(010)-oriented Ca2N2S surface in C2/c, 5.8 Å slab by DFT (PBEsol) -> surface energy 0.69 J/m²
(010)-oriented Hg2Zn3Se3Te2 surface in Cm, 6.3 Å slab by hybrid DFT (HSE06) -> ionization potential 5.83 eV